Relaxed structures from a DFT study of S on Ti's site at the I2 stacking fault on (0001) in Ti (P63/mmc)

They can include metastable forms and reference structures, such as a clean host or a free molecule. Learned potentials proposed many of the starting structures, and made any amorphous part.

A guest at one site (STi119), relaxed in r2SCAN:
120
Lattice="8.8077 -5.0851 0 0 10.1703 0 -1.468 -0.8475 23.2781" pbc="T T T"
Ti 1.31 -0.756 1.795
Ti 5.921 1.696 2.165
Ti 1.492 4.195 2.165
Ti 5.804 -3.35 2.297
Ti 4.389 -0.86 2.321
Ti 7.333 -0.89 2.316
Ti -0.054 1.703 2.307
Ti 2.924 1.687 2.287
Ti 4.435 4.264 2.316
Ti 7.306 4.276 2.309
Ti 0 6.793 2.286
Ti 2.939 6.798 2.321
Ti 0.065 -0.038 4.472
Ti 2.888 -0.035 4.532
Ti 1.472 7.685 4.531
Ti 4.427 -2.557 4.628
Ti 7.326 -2.573 4.605
Ti 5.871 0.029 4.569
Ti 4.439 2.507 4.556
Ti 7.308 2.517 4.569
Ti 1.471 2.581 4.568
Ti 0.047 5.071 4.556
Ti 2.908 5.068 4.57
Ti 5.888 5.11 4.604
Ti 1.478 -0.855 6.878
Ti 4.403 -0.841 6.919
Ti 7.347 -0.844 6.907
Ti 0.008 1.674 6.906
Ti 2.942 1.684 6.901
Ti 5.878 1.697 6.921
Ti 1.467 4.228 6.921
Ti 4.403 4.226 6.907
Ti 7.36 4.237 6.906
Ti 0.012 6.777 6.903
Ti 2.927 6.776 6.919
Ti 5.871 -3.391 6.954
Ti 0.001 -0.006 9.242
Ti 2.944 -0.001 9.248
Ti 1.469 7.626 9.249
Ti 4.404 -2.548 9.271
Ti 7.355 -2.541 9.26
Ti 5.876 -0.01 9.256
Ti 1.471 2.539 9.256
Ti 4.4 2.534 9.255
Ti 7.35 2.54 9.258
Ti 0.001 5.084 9.255
Ti 2.951 5.084 9.255
Ti 5.872 5.073 9.259
Ti 7.348 -4.244 11.608
Ti 2.942 -1.696 11.609
Ti 5.878 -1.696 11.613
Ti 1.472 0.847 11.604
Ti 4.409 0.842 11.625
Ti 7.346 0.844 11.608
Ti 0.007 3.387 11.626
Ti 2.942 3.387 11.609
Ti 5.878 3.386 11.611
Ti 1.474 5.932 11.605
Ti 4.409 5.928 11.624
Ti 0.004 8.473 11.627
Ti 5.901 -3.382 13.959
Ti 4.411 -0.87 13.963
Ti 1.482 -0.84 13.965
Ti 7.332 -0.835 13.963
Ti 0.008 1.674 13.959
Ti 2.921 1.697 13.959
Ti 5.893 1.699 13.961
Ti 1.492 4.246 13.961
Ti 4.411 4.208 13.96
Ti 7.332 4.243 13.969
Ti 0.002 6.766 13.966
Ti 2.921 6.789 13.951
Ti 4.405 5.933 16.243
Ti 7.35 -4.26 16.312
Ti 2.935 -1.685 16.298
Ti 5.882 -1.691 16.309
Ti 1.477 0.838 16.317
Ti 7.352 0.846 16.317
Ti 4.412 0.854 16.281
Ti 0 3.382 16.28
Ti 2.936 3.38 16.308
Ti 5.897 3.392 16.313
Ti 1.46 5.929 16.298
Ti 0.011 8.47 16.327
Ti 5.856 -3.422 18.587
Ti 7.391 -0.862 18.636
Ti 4.405 -0.813 18.622
Ti 0.003 1.736 18.622
Ti 2.975 1.66 18.635
Ti 5.839 1.672 18.624
Ti 1.439 4.22 18.622
Ti 4.423 4.267 18.586
Ti 2.963 6.765 18.564
Ti 1.422 -0.883 18.658
Ti 7.407 4.2 18.719
Ti 0.007 6.838 18.657
Ti 7.286 -4.228 20.891
Ti 2.924 -1.708 20.88
Ti 5.865 -1.737 20.883
Ti 1.457 0.84 20.914
Ti 7.342 0.861 20.915
Ti 2.971 3.418 20.884
Ti 5.836 3.436 20.892
Ti 1.473 5.95 20.879
Ti 4.336 5.971 20.904
Ti 4.453 0.848 21.034
Ti 0.025 3.346 21.035
Ti -0.162 8.568 21.401
Ti 5.889 -3.44 23.236
Ti 4.49 -0.95 23.237
Ti 7.274 -0.872 23.235
Ti 1.76 -0.838 23.235
Ti -0.004 1.378 23.236
Ti 2.923 1.765 23.235
Ti 6.144 1.858 23.235
Ti 1.6 4.215 23.235
Ti 4.457 4.248 23.238
S 7.034 4.414 23.238
Ti 0.138 6.524 23.235
Ti 2.945 6.775 23.237

A guest at one site (STi119), relaxed in r2SCAN:
120
Lattice="8.8077 -5.0851 0 0 10.1703 0 -1.468 -0.8475 23.2781" pbc="T T T"
Ti 4.41 -0.774 2.205
Ti 0.072 1.649 2.206
Ti 4.332 4.192 2.206
Ti 0.003 6.776 2.225
Ti 5.87 -3.391 2.328
Ti 7.358 -0.856 2.283
Ti 1.463 -0.78 2.345
S 2.941 1.698 2.269
Ti 5.805 1.653 2.344
Ti 1.53 4.204 2.345
Ti 7.326 4.23 2.283
Ti 2.94 6.799 2.283
Ti 7.434 -2.562 4.564
Ti 4.373 -2.454 4.569
Ti 5.908 -0.084 4.605
Ti -0.089 0.01 4.607
Ti 3.036 0.065 4.553
Ti 1.477 2.424 4.555
Ti 7.343 2.525 4.572
Ti 4.3 2.595 4.56
Ti 5.809 5.012 4.564
Ti 0.013 5.094 4.578
Ti 2.991 5.157 4.604
Ti 1.454 7.631 4.574
Ti 5.874 -3.391 6.863
Ti 7.347 -0.857 6.92
Ti 1.485 -0.827 6.869
Ti 4.39 -0.845 6.925
Ti 0.006 1.707 6.924
Ti 2.934 1.691 6.909
Ti 5.85 1.695 6.87
Ti 1.482 4.212 6.87
Ti 4.41 4.229 6.925
Ti 7.329 4.23 6.919
Ti 0 6.782 6.899
Ti 2.935 6.787 6.921
Ti 4.408 -2.557 9.248
Ti 4.408 2.534 9.248
Ti 7.333 2.531 9.243
Ti 0.006 5.085 9.24
Ti 1.469 7.637 9.242
Ti 7.323 -2.546 9.25
Ti 0.007 -0.002 9.254
Ti 2.925 -0.007 9.25
Ti 5.873 0.01 9.256
Ti 1.477 2.554 9.25
Ti 2.927 5.073 9.257
Ti 5.885 5.099 9.25
Ti 7.341 -4.236 11.62
Ti 2.935 -1.697 11.617
Ti 5.873 -1.698 11.603
Ti 1.469 0.845 11.606
Ti 4.408 0.849 11.603
Ti 7.341 0.846 11.615
Ti 0.002 3.394 11.597
Ti 2.937 3.39 11.624
Ti 5.877 3.388 11.601
Ti 1.47 5.932 11.596
Ti 4.408 5.933 11.601
Ti 0.002 8.476 11.593
Ti 4.421 -0.836 13.949
Ti 7.347 4.216 13.949
Ti 0.019 6.792 13.949
Ti 5.854 -3.384 13.955
Ti 7.344 -0.869 13.95
Ti 1.451 -0.843 13.953
Ti 0.018 1.71 13.952
Ti 2.942 1.674 13.955
Ti 5.857 1.703 13.953
Ti 1.449 4.245 13.951
Ti 4.425 4.25 13.952
Ti 2.942 6.757 13.951
Ti 7.343 -4.239 16.27
Ti 2.94 -1.698 16.269
Ti 5.874 -1.696 16.297
Ti 1.47 0.848 16.292
Ti 4.407 0.845 16.304
Ti 7.345 0.846 16.268
Ti 0.001 3.39 16.303
Ti 2.941 3.389 16.27
Ti 5.874 3.393 16.296
Ti 1.474 5.934 16.296
Ti 4.405 5.931 16.309
Ti 0 8.472 16.303
Ti 5.908 -3.409 18.617
Ti 1.504 -0.859 18.61
Ti 4.379 -0.87 18.609
Ti 7.333 -0.814 18.611
Ti -0.023 1.669 18.613
Ti 2.93 1.727 18.613
Ti 5.91 1.684 18.608
Ti 1.502 4.222 18.606
Ti 4.375 4.216 18.619
Ti 7.338 4.27 18.61
Ti -0.023 6.753 18.61
Ti 2.937 6.816 18.62
Ti 5.884 -1.705 20.914
Ti 1.469 0.843 20.924
Ti 4.406 0.856 20.903
Ti -0.002 3.381 20.903
Ti 5.863 3.38 20.915
Ti 1.47 5.941 20.914
Ti 4.409 5.932 20.931
Ti 0.015 8.472 20.904
Ti 7.37 -4.239 21.001
Ti 2.923 -1.669 21
Ti 7.341 0.848 21.003
Ti 2.922 3.367 21
Ti 4.51 -0.833 23.224
Ti 7.304 4.138 23.222
Ti 1.404 4.319 23.226
Ti 2.952 -3.397 23.251
Ti 5.863 -3.401 23.257
Ti 1.347 -0.776 23.271
Ti 2.938 1.552 23.264
Ti 5.772 1.683 23.262
Ti 0.127 1.765 23.269
Ti -1.406 4.153 23.256
Ti 4.402 4.251 23.255
Ti 0.045 6.872 23.258

A guest at one site (STi119), relaxed in r2SCAN:
120
Lattice="8.8077 -5.0851 0 0 10.1703 0 -1.468 -0.8475 23.2781" pbc="T T T"
Ti 7.356 -2.573 0.06
Ti 2.908 -0.001 0.061
Ti 7.36 2.565 0.061
Ti 2.938 5.082 0.062
Ti 5.755 -3.427 2.274
Ti 4.449 -0.842 2.297
Ti 7.316 -0.817 2.294
Ti 0.152 1.615 2.328
Ti 5.861 1.653 2.296
Ti 2.967 1.814 2.273
Ti 1.412 4.124 2.311
Ti 4.534 4.242 2.312
Ti 7.334 4.404 2.325
Ti 0.093 6.693 2.274
Ti 2.871 6.886 2.309
Ti 1.328 9.229 2.327
Ti 7.332 -2.607 4.49
Ti 2.886 0.039 4.49
Ti 7.405 2.567 4.491
Ti 2.938 5.084 4.512
Ti 4.383 -2.531 4.583
S 0.002 -0.004 4.62
Ti 4.429 2.551 4.583
Ti -0.002 5.057 4.584
Ti 5.875 -0.003 4.688
Ti 1.481 2.464 4.711
Ti 5.94 5.13 4.711
Ti 1.4 7.655 4.711
Ti 5.83 -3.234 6.925
Ti 7.433 -0.974 6.894
Ti 4.253 -0.867 6.893
Ti 1.484 -0.635 6.883
Ti -0.19 1.598 6.882
Ti 3.099 1.651 6.925
Ti 5.937 1.834 6.893
Ti 7.52 4.116 6.884
Ti 4.341 4.223 6.903
Ti 1.492 4.298 6.903
Ti -0.114 6.66 6.926
Ti 2.981 6.728 6.905
Ti 5.874 -0.002 9.122
Ti 1.453 2.513 9.124
Ti 5.907 5.082 9.125
Ti 1.455 7.656 9.125
Ti 4.402 -2.547 9.285
Ti 7.351 -2.54 9.285
Ti 0.003 -0.002 9.274
Ti 2.938 -0.012 9.285
Ti 4.407 2.546 9.284
Ti 7.332 2.545 9.285
Ti 0.008 5.08 9.285
Ti 2.937 5.082 9.261
Ti 7.323 -4.252 11.589
Ti 2.918 -1.705 11.597
Ti 5.868 -1.675 11.59
Ti 4.435 0.845 11.589
Ti 7.325 0.828 11.59
Ti 1.468 0.866 11.589
Ti 0.027 3.38 11.595
Ti 2.92 3.382 11.586
Ti 5.877 3.409 11.597
Ti 1.474 5.949 11.586
Ti 4.426 5.924 11.585
Ti 0.027 8.469 11.589
Ti 5.874 -3.391 13.944
Ti 7.345 -0.85 13.94
Ti 1.471 -0.846 13.95
Ti 4.407 -0.848 13.938
Ti 0.002 1.693 13.939
Ti 2.941 1.695 13.936
Ti 5.876 1.694 13.948
Ti 1.472 4.241 13.946
Ti 4.404 4.236 13.935
Ti 7.347 4.236 13.941
Ti 0.004 6.778 13.934
Ti 2.943 6.777 13.937
Ti 7.358 -4.242 16.283
Ti 2.956 -1.701 16.284
Ti 5.872 -1.681 16.281
Ti 4.396 0.835 16.283
Ti 7.359 0.843 16.28
Ti 1.469 0.862 16.281
Ti -0.007 3.38 16.284
Ti 2.954 3.384 16.281
Ti 5.871 3.404 16.284
Ti 1.469 5.948 16.281
Ti 4.398 5.921 16.28
Ti -0.007 8.463 16.284
Ti 5.875 -3.39 18.585
Ti 1.472 -0.848 18.586
Ti 4.408 -0.849 18.623
Ti 7.34 -0.849 18.608
Ti 0.005 1.694 18.62
Ti 2.94 1.691 18.607
Ti 5.874 1.694 18.586
Ti 1.471 4.237 18.585
Ti 4.405 4.236 18.619
Ti 7.342 4.236 18.606
Ti 0.003 6.777 18.618
Ti 2.94 6.78 18.608
Ti 7.304 -4.23 20.941
Ti 2.898 -1.678 20.946
Ti 5.879 -1.741 20.946
Ti 1.477 0.808 20.938
Ti 4.443 0.872 20.945
Ti 7.306 0.861 20.936
Ti 0.034 3.417 20.938
Ti 2.899 3.401 20.938
Ti 5.887 3.351 20.943
Ti 1.48 5.89 20.939
Ti 4.438 5.956 20.936
Ti 0.03 8.503 20.941
Ti 4.405 -0.849 23.234
Ti -0.012 1.696 23.22
Ti 2.948 1.7 23.226
Ti -1.463 4.227 23.225
Ti 4.409 4.224 23.22
Ti 0.01 6.789 23.219
Ti 2.93 6.783 23.226
Ti -1.464 -0.848 23.251

A guest at one site (STi119, net moment 0.2 μB), relaxed in r2SCAN:
120
Lattice="8.8077 -5.0851 0 0 10.1703 0 -1.468 -0.8475 23.2781" pbc="T T T"
Ti 2.937 -0.009 0.008
Ti 2.935 6.744 2.249
Ti 5.903 -3.377 2.297
Ti 7.325 -0.902 2.324
Ti 1.522 -0.829 2.34
Ti 4.35 -0.828 2.341
Ti -0.035 1.714 2.302
Ti 5.908 1.712 2.3
Ti 1.505 4.232 2.267
Ti 4.367 4.234 2.269
Ti 7.352 4.183 2.323
Ti -0.029 6.794 2.299
Ti 2.935 1.612 2.418
Ti 4.391 -2.548 4.553
Ti 0.02 0.011 4.587
Ti 5.85 0.013 4.588
Ti 1.479 2.606 4.569
Ti 4.392 2.604 4.567
Ti 0.041 5.073 4.552
Ti 5.829 5.073 4.553
Ti 2.934 5.159 4.596
Ti 1.48 7.624 4.555
Ti 7.36 -2.596 4.71
Ti 7.317 2.489 4.71
Ti 2.934 0.181 5.128
Ti 5.829 -3.546 6.922
Ti 1.265 -1.129 6.907
Ti 4.603 -1.129 6.907
Ti 7.414 -0.816 6.912
Ti 0.298 1.491 6.909
Ti 5.569 1.492 6.909
Ti 1.493 4.204 6.936
Ti 4.373 4.203 6.935
Ti 7.261 4.269 6.911
Ti 0.039 6.624 6.921
Ti 2.934 6.785 6.938
S 2.933 2.042 6.967
Ti 2.934 0.109 8.727
Ti 7.411 -2.592 9.141
Ti 7.268 2.494 9.141
Ti 4.442 -2.537 9.303
Ti -0.031 -0.047 9.269
Ti 5.898 -0.046 9.27
Ti 1.514 2.597 9.273
Ti 4.354 2.594 9.272
Ti 0.035 5.079 9.314
Ti 5.833 5.078 9.314
Ti 2.935 5.196 9.302
Ti 1.428 7.634 9.303
Ti 2.938 -1.681 11.517
Ti 1.507 0.841 11.482
Ti 4.364 0.838 11.484
Ti 7.348 -4.233 11.604
Ti 5.93 -1.719 11.607
Ti 7.336 0.852 11.606
Ti 0.009 3.364 11.586
Ti 2.938 3.429 11.61
Ti 5.864 3.365 11.583
Ti -0.058 8.448 11.607
Ti 1.466 5.948 11.654
Ti 4.408 5.945 11.658
Ti 1.473 -0.847 13.894
Ti 4.401 -0.85 13.897
Ti 0.025 1.673 13.918
Ti 2.935 1.677 13.899
Ti 5.849 1.676 13.915
Ti 7.324 4.236 13.949
Ti 2.934 6.811 13.947
Ti 5.896 -3.386 13.959
Ti 7.353 -0.849 13.951
Ti 1.472 4.233 13.956
Ti 4.403 4.229 13.962
Ti -0.021 6.781 13.963
Ti 7.339 -4.236 16.279
Ti 2.93 -1.685 16.261
Ti 5.862 -1.699 16.277
Ti 1.471 0.834 16.258
Ti 4.408 0.845 16.253
Ti 7.33 0.848 16.281
Ti 0.001 3.381 16.271
Ti 2.931 3.378 16.279
Ti 5.877 3.372 16.275
Ti 1.469 5.92 16.281
Ti 4.41 5.93 16.28
Ti 0.016 8.483 16.274
Ti 5.873 -3.396 18.609
Ti 1.466 -0.854 18.608
Ti 4.402 -0.85 18.588
Ti 7.342 -0.856 18.594
Ti 0.006 1.687 18.591
Ti 2.936 1.683 18.589
Ti 5.863 1.685 18.604
Ti 1.467 4.229 18.603
Ti 4.403 4.233 18.594
Ti 7.342 4.229 18.591
Ti -0.004 6.78 18.592
Ti 2.94 6.78 18.588
Ti 7.353 -4.253 20.929
Ti 2.943 -1.703 20.934
Ti 5.864 -1.685 20.929
Ti 4.39 0.833 20.929
Ti 7.353 0.833 20.93
Ti 1.469 0.852 20.938
Ti -0.019 3.37 20.927
Ti 2.954 3.368 20.926
Ti 5.879 3.4 20.928
Ti 1.469 5.946 20.915
Ti 4.389 5.918 20.933
Ti -0.007 8.469 20.939
Ti 5.881 -3.392 23.233
Ti 5.864 1.693 23.232
Ti 1.469 4.24 23.199
Ti 2.938 -3.385 23.251
Ti 4.4 -0.863 23.269
Ti 7.328 -0.856 23.261
Ti 0.018 1.671 23.264
Ti 2.917 1.673 23.266
Ti 4.413 4.227 23.26
Ti -0.005 6.783 23.251
Ti -1.467 9.31 23.27

A guest at one site (STi119), relaxed in r2SCAN:
120
Lattice="8.8077 -5.0851 0 0 10.1703 0 -1.468 -0.8475 23.2781" pbc="T T T"
Ti 5.887 -3.399 2.281
Ti 1.478 -0.854 2.294
Ti 7.322 -0.859 2.289
Ti 4.403 -0.827 2.29
Ti -0.001 1.707 2.294
Ti 2.919 1.685 2.282
Ti 5.889 1.685 2.288
Ti 1.484 4.227 2.29
Ti 7.328 4.231 2.295
Ti 4.403 4.258 2.288
Ti -0.001 6.799 2.281
Ti 2.917 6.77 2.289
Ti 4.398 -2.54 4.579
Ti 7.348 -2.549 4.62
Ti 0 0 4.614
Ti 2.926 -0.005 4.622
Ti 5.871 0 4.627
Ti 1.459 2.537 4.622
Ti 4.408 2.545 4.578
Ti 7.339 2.551 4.621
Ti -0.001 5.079 4.579
Ti 2.935 5.085 4.627
Ti 5.879 5.081 4.621
Ti 1.466 7.638 4.62
Ti 5.816 -3.36 6.902
Ti 4.373 -0.851 6.936
Ti 7.355 -0.872 6.934
Ti 2.99 1.726 6.903
Ti 5.883 1.721 6.934
Ti 1.45 4.213 6.936
Ti 4.432 4.235 6.934
Ti -0.002 6.717 6.902
Ti 2.922 6.806 6.934
Ti 1.411 -0.817 6.968
Ti -0.002 1.631 6.968
Ti 7.391 4.268 6.966
Ti 7.367 -2.597 9.248
Ti 2.868 0.001 9.249
Ti 1.434 2.483 9.249
Ti 7.375 2.599 9.248
Ti 5.938 5.087 9.248
Ti 1.434 7.679 9.248
Ti 4.409 -2.546 9.272
S 0.001 0.001 9.318
Ti 5.871 0 9.254
Ti 4.397 2.539 9.272
Ti -0.001 5.092 9.272
Ti 2.935 5.084 9.254
Ti 7.372 -4.255 11.55
Ti 0.001 8.512 11.55
Ti 3.006 -1.734 11.646
Ti 5.92 -1.703 11.596
Ti 1.44 0.832 11.553
Ti 4.373 0.814 11.595
Ti 7.327 0.893 11.595
Ti 2.891 3.38 11.595
Ti 5.805 3.352 11.646
Ti 0.001 3.471 11.646
Ti 4.436 5.899 11.595
Ti 1.485 5.979 11.596
Ti 5.899 -3.405 13.905
Ti 4.417 -0.854 13.949
Ti 1.463 -0.844 13.903
Ti 0 1.69 13.903
Ti 2.913 1.682 13.909
Ti 5.859 1.688 13.949
Ti 4.391 4.231 13.949
Ti 7.348 4.242 13.905
Ti 1.469 4.253 13.949
Ti 0 6.811 13.905
Ti 7.343 -0.831 13.952
Ti 2.952 6.775 13.952
Ti 7.343 -4.235 16.254
Ti 2.928 -1.685 16.28
Ti 5.867 -1.701 16.269
Ti 1.462 0.844 16.254
Ti 4.405 0.85 16.27
Ti 7.345 0.854 16.269
Ti 0.005 3.379 16.28
Ti 2.938 3.391 16.27
Ti 5.877 3.394 16.279
Ti 1.46 5.932 16.269
Ti 4.412 5.935 16.269
Ti 0.004 8.477 16.254
Ti 5.875 -3.391 18.585
Ti 1.466 -0.846 18.591
Ti 4.404 -0.848 18.592
Ti 7.341 -0.848 18.583
Ti 0 1.693 18.591
Ti 2.933 1.694 18.577
Ti 5.871 1.696 18.591
Ti 1.467 4.238 18.592
Ti 4.404 4.237 18.591
Ti 7.341 4.238 18.583
Ti 0 6.783 18.585
Ti 2.936 6.782 18.583
Ti 7.339 -4.246 20.914
Ti 2.936 -1.704 20.919
Ti 5.879 -1.691 20.916
Ti 7.34 0.839 20.914
Ti 1.475 0.852 20.913
Ti 4.396 0.852 20.916
Ti -0.008 3.394 20.919
Ti 2.935 3.381 20.916
Ti 5.879 3.395 20.92
Ti 1.475 5.937 20.916
Ti 4.396 5.938 20.914
Ti -0.008 8.479 20.914
Ti 5.872 -3.391 23.23
Ti 1.467 -0.848 23.233
Ti 4.404 -0.848 23.235
Ti 7.339 -0.846 23.249
Ti -0.001 1.695 23.233
Ti 2.935 1.695 23.247
Ti 5.871 1.695 23.232
Ti 1.467 4.238 23.235
Ti 4.403 4.238 23.232
Ti 7.34 4.238 23.248
Ti 0 6.781 23.23
Ti 2.936 6.78 23.249
